Q: What does MACE-MPA-0 (machine-learned potential) give for triclinic intermetallic SrCa7Ni4 in P1, No. 1 ((100) in-plane biaxial strain of +3%)?
A: The strain-induced change in total energy is 6.288 meV/atom and the average in-plane normal stress (+ tensile, − compressive) is 1.028 GPa.